Calculated properties

| formula | case | theory | remark | Fermi energy relative to the Si VBM at which charge states +1 and -1 are equally stable [eV] |
|---|---|---|---|---|
| near-interface H interstitial in SiO2/Si(111) | 9.0 Å from interface 2 into the Si, q = +1: bonded to 2 Si, q = -1: bonded to 1 Si | TASK | one site in one model; the same calculation in HSE06 missed its lab check | 0.66 |